First-principles data

clean NiAl(110), C atom (bonded to 2 O and C) of intact adsorbed acetic acid, coverage 1.08 per nm²; RPBE ΔSCF on r²SCAN+rVV10 geometries (remark: not checked against measurements; at best metastable, as a reacted form is lower); binding-energy shift ΔEB of the C 1s level from that of C bound to 2 O and one C in gaseous AcOH after addition of the adsorbate-free surface's work function φ -2.75 eV
gaseous HfMeF, name: fluoro(methyl)hafnium; PBE0-D3(BJ)//ωB97X-D3(BJ) (remark: not checked against measurements; the spin-orbit correction may lower a closed shell slightly too much); first vertical ionization energy 6.99 eV; adiabatic IE 6.75 eV; E(neutral) − E(anion) with both at the neutral equilibrium geometry 0.62 eV; electron affinity E(optimized neutral) − E(optimized anion) 0.66 eV
cyclo[C(CH2CH3)CH2CH2CH2CH2CH] adsorbed on Mo(321); detailed balance with unit sticking on optB88-vdW//rev-vdW-DF2 (remark: the same calculation in rev-vdW-DF2 missed its lab check on binding energies); base-10 logarithm of the desorption rate constant in s⁻¹ at 200 °C -1.9; base-10 logarithm of the desorption rate constant in s⁻¹ at 300 °C 1.6; base-10 logarithm of the desorption rate constant in s⁻¹ at 400 °C 4.1
Y–Ga co-doped polar o-phase ZrO2 (Pca2_1) with Y on 3.12% and Ga on 3.12% of cation sites, compensated by vacancies on 1.56% of O sites, stress-free, one quasi-random Zr30YGaO63 cell, lowest unconstrained path found for polarization reversal in 32 formula units; HSE06 on r²SCAN+rVV10 geometries (remark: not checked against measurements; its saddle is one of uniform reversal); ferroelectric switching barrier 23.0 meV per formula unit
wurtzite GaN with Sc on 25% of the cation sites, (0001) film at +3% biaxial strain, one quasi-random Ga36Sc12N48 cell, single domain; r²SCAN+rVV10; e33^clamped-ion -0.71 C/m2; internal-strain term of e33 3.08 C/m2; clamped-ion C33 349 GPa
TaN (space group P-6m2), WC-type structure, in tension along [10-11], other stresses relaxed; RPBE; true stress at 1% elongation 5.09 GPa; true stress at 2.5% elongation 12.2 GPa; true stress at 5% elongation 22.2 GPa; true stress at 7.5% elongation 29.2 GPa; true stress at 10% elongation 32.8 GPa; true stress at 11.3% elongation 33.2 GPa
the aqueous conversion of [Cu(C3H2O4)(OH)(H2O)2]⁻ (square pyramidal, doublet, ligand bound by 2 carboxyl O) to [Cu(C3H2O4)(OH)(H2O)3]⁻ (square pyramidal, doublet, ligand bound by 1 carboxyl O), balanced by liquid water; ligand, in any protonation state: malonate; ωB97M-V/SMD//B3LYP-D4 with no outer waters (remark: not checked against measurements); ΔG°(25 °C) 29.4 kJ/mol
initially bare RuAl(110), after adsorbing 16.0 H per nm², removal of one surface atom as RuH(g), 1.00 nm² cell; RPBE//r²SCAN+rVV10 (remark: not checked against measurements; an upper bound; r2SCAN+rVV10's magnetism here may be an artefact); energy of removal at the most favourable site found, using surface ligands where any are needed 5.97 eV
Cl⁻ + TiCl2(O2CH)⁺ ion-pair channel of gas-phase TiCl3(O2CH) under electron impact; ωB97M-V//ωB97X-D3(BJ) (remark: not checked against measurements); 0 K thermochemical threshold energy 7.91 eV
Si on the Ga site at the 180° domain boundary on the (10-10) plane in wurtzite GaN, the zigzag inversion boundary IDB*, charge +1, one defect per 99 Å² of wall; r²SCAN+rVV10 (remark: not checked against measurements; uncorrected for its images' field, which can attract the wall); binding energy between defect and domain wall, Eb > 0 for attraction 0.185 eV; absolute difference in defect energy between the two domains 0.000 eV
O interstitial in amorphous In-Ga-Zn-O (In:Ga:Zn = 1:3:2), at a site where it rests at charge 0 as a peroxide ion, with O bonded to Ga at 1.88 Å, Zn at 2.08 Å, and O bonded to Ga at 1.84 Å, Fermi level at the conduction band minimum, against ½O2; DD-PBE0 (remark: a learned potential made the glass; not checked against measurements, and a related check on crystals missed; a single hole may be bound too weakly; one site in one model); charged-state formation energy (q = -1) -0.29 eV
transition structure for gas-phase silyl-group transfer between NiCl2 and Si2H6 to form Ni(SiH3)Cl and SiH3Cl, triplet path; ωB97X-V; length of the breaking Ni–Cl bond 2.34 Å; MBO(Ni–Cl) for the breaking bond 0.51; breaking Si–Si bond length 2.64 Å; Mayer bond order of the scissile Si–Si bond 0.48; Ni-Si distance (forming bond) 2.45 Å; Mayer bond index for the forming Ni-Si bond 0.54
bare Ru(0001) versus methylated amorphous SiO2 (SiOCH model) with 2.8 Si-CH3 per nm² and 1.4 OH per nm², initial uptake of bis(ethylcyclopentadienyl)ruthenium after the inhibitor benzotriazole (100 Pa; a layer with a one-molecule gap in each cell wherever it stays), precursor at 10 Pa; transition-state theory on r²SCAN+rVV10 (no better than guessing on published processes) (remark: this method missed its lab check on sticking probabilities; first steps on ideal surfaces, not a film's selectivity; one patch of a glass that a learned potential made; the slab may have a lower form; this approach missed its lab check on selectivity; uptake on Ru(0001) may be too high; uptake on SiOCH may be too high); log10 of the ratio of the uptake rate on Ru(0001) to that on SiOCH at 250 °C 18.6; log10 of the ratio of the uptake rate on Ru(0001) to that on SiOCH at 350 °C 15.6
gas-phase formation of Al(SiCl3)(CH3)Cl and CH4 from Al(CH3)2Cl and SiHCl3 by silylation; ωB97X-D3(BJ); ΔS‡(298 K, 1 bar) relative to separated reactants on the singlet surface -163.0 J/(mol K); zero-point vibrational energy contribution to the enthalpy of activation from separated reactants along the singlet path -0.7 kJ/mol
bixbyite In2O3 (space group Ia-3), Al–C complex (Al_In–C_O), charge +4, C1 symmetry, local vibrational mode: the 7th highest of 7 found about its light atoms, mostly of atoms other than the defect's C and Al, in a phonon gap; r2SCAN (remark: its lab check passed, but had no case like this; further local modes may be missing); harmonic wavenumber ν̃ 281 1/cm
gas-phase reaction MnCl(CO)5 → MnCl(CO)4 + CO; ωB97M-V//PBE0-D3(BJ) (remark: this method missed its lab check); bond dissociation enthalpy (BDE) at 298 K 106.2 kJ/mol; reaction Gibbs free energy at 298 K and 1 bar 57 kJ/mol; reaction Gibbs free energy at 500 K and 1 bar 23 kJ/mol; reaction Gibbs free energy at 700 K and 1 bar -11 kJ/mol
zinc-blende ZnSe (space group F-43m), interstitial O atom (O_i), with the pure elements as reservoirs; rev-vdW-DF2 with HSE06 band edges (remark: a lower state may be missing; not checked against measurements); midgap formation energy 0.12 eV; favored charge state for the Fermi level at the gap center 0.00 e
InGaZnO4 in the amorphous phase, O atom (bonded to 1 In, 1 Ga and 2 Zn; 2.95 Å from the defect) at an O vacancy holding two H (charge 0; as two H on metals; the missing O was bonded to 1 In and 2 Ga; nearest metals Ga at 2.0 Å, Ga at 2.0 Å, In at 2.4 Å, Zn at 2.9 Å and Zn at 3.0 Å); r2SCAN (remark: not checked against measurements; a learned potential made the glass; with the core hole its sign may differ); initial-state O 1s binding energy relative to the average for oxygen in the defect-free film 0.45 eV; initial-state O 1s core-level binding energy shift relative to the same atom in the defect-free structure 0.07 eV
stack of SiO2 on 4H-SiC(1-100), interface 2; TASK (remark: one small model of the interface; the same calculation in HSE06 missed its lab check); valence band offset (VBM of 4H-SiC less that of amorphous SiO2) 2.30 eV; conduction band offset (CBM of amorphous SiO2 less that of 4H-SiC) 3.24 eV
β-Si3N4, Mg substituting for Si (Mg_Si), charge 0, spin 1, about Cs symmetry, nucleus: Si with 4 N at 1.65 to 1.77 Å, 3.56 Å from the atom with the most spin, mean of 2 alike; PBEsol on HSE06 geometries; net spin within the atom's Voronoi cell 0.002 electrons
amorphous In-Ga-Zn-O (In:Ga:Zn = 3:1:2), O atom (bonded to 1 In, 1 Ga and 1 Zn; 2.91 Å from the defect) at an O vacancy holding one H (charge -1; as H on metal; the missing O was bonded to 2 In, 1 Ga and 1 Zn; nearest metals Ga at 1.9 Å, Zn at 1.9 Å, In at 2.1 Å, In at 2.3 Å and In at 3.7 Å); LAK on r²SCAN geometries (remark: such values missed their lab check; a learned potential made the glass; metals trap two of the electrons, and in HSE06 such forms are almost never as stable as charge +1); electric quadrupole coupling constant C_Q of the O-17 nucleus 4.28 MHz
clean (110) surface of tungsten, reaction TaCl5 → TaCl4* + Cl* at a full inhibitor layer of butanethiol (bound by BuSH → C4H9* + S* + ½ H2; 2.7 per nm²), 1.48 nm² cell; rev-vdW-DF2//r²SCAN+rVV10 (remark: not checked against measurements; the inhibitors move aside, over an unknown barrier; the top may be a constrained point on the way into the layer); transition-state level, with the zero of energy at the separated reactants -0.35 eV
HNMe2 adsorbed on bare GaN(10-10), coverage 1.01 per nm², intact; r²SCAN+rVV10 (remark: not checked against measurements); adsorption energy, defined as E(adsorbate/surface) − E(surface) − E(free adsorbate) -2.02 eV
the gas-phase dissociative electron attachment e⁻ + GeH2Br2 → GeHBr2⁻ + H; ωB97M-V//ωB97X-D3(BJ) (remark: not checked against measurements); 0 K thermochemical threshold energy 0.15 eV
the gas-phase dissociation ZnEt(OtBu) → Zn(OtBu) + C2H5; r²SCAN-D4//ωB97X-D3(BJ) (remark: not checked against measurements); BDE(0 K) 2.72 eV
gas-phase reaction NbF5 + H2 → NbHF4 + HF; transition-state theory on CCSD(T)//PBE0-D3(BJ) (remark: not checked against measurements); log10 k_eff (s⁻¹) per molecule at 100 Pa co-reactant pressure and 200 °C -12.6; log10 k_eff (s⁻¹) per molecule at 100 Pa co-reactant pressure and 300 °C -9.7; log10 k_eff (s⁻¹) per molecule at 100 Pa co-reactant pressure and 400 °C -7.6
Si4O5N2 glass, one N2 molecule; PBE0-D3(BJ) on r²SCAN+rVV10 geometries (remark: not checked against measurements; a learned potential made the glass); dissolution energy at the most favourable site (referenced to the free gas, negative for binding, 5-cell median) -0.07 eV
the aqueous cleavage of the Ge-Si bond of Ge(GeH3)(SiH3)(OH)-SiH3 (a cluster model of SiGe) by HF2⁻, 3 further explicit waters, etchant at 1 mol/L, direct path with no adduct; ωB97M-V/C-PCM//B3LYP-D4 (remark: this method missed its lab check; no saddle was found, so a constrained structure stands in for it); Gibbs free energy change from the isolated reactants to the first transition state, where the germanium–fluorine bond forms and the germanium–silicon bond breaks, at 25 °C 148.6 kJ/mol
Pca2₁ ZrO2 with Ca on 3.12% and Nb on 6.25% of the cation sites, stress-free, one quasi-random Zr29Nb2CaO64 cell; LDA; average low-frequency dielectric constant at constant strain 25.3; κ along the long axis a (static, fixed strain) 22.0; constant-strain static dielectric constant, b-axis component 27.8; static dielectric constant parallel to the polarization axis c at constant strain 25.9
interfacial C at coincident Rh(111)/w-AlN(000-1) (N-terminated), one solute atom per 0.75 nm², matched at 4:3 surface cells, rotated by 30°, AlN strained by -0.1% and -0.1%; PBEsol (remark: not checked against measurements; an idealized interface, with no sites tried inside the AlN); solute trapping energy at the most stable trap site relative to an interstitial site in bulk Rh, negative if trapped -0.28 eV
the gas-phase silylation SiH2Cl2 + Si2Cl6 → SiHCl2SiCl3 + SiHCl3; PW6B95-D3(BJ)//ωB97X-D3(BJ) (remark: not checked against measurements); ΔH‡(298 K) relative to separated reactants on the singlet surface 249.5 kJ/mol
(100) face of silicon, 2×1 reconstructed and covered with one hydrogen per dimer atom, after 6.8 hydrogen atoms per square nanometer are swapped for chlorine, recoil ejection of Cl from the surface, kick along the outward normal to the Cl atom, which has 1 Cl-Si bond to the surface and is outermost, 1.18 nm² cell at 0 K; r²SCAN molecular dynamics (remark: not checked against measurements); outward E_kin of Cl after escape (estimate for 5.111 eV recoil) 0.16 eV; outward E_kin of Cl after escape (estimate for 5.991 eV recoil) 1.25 eV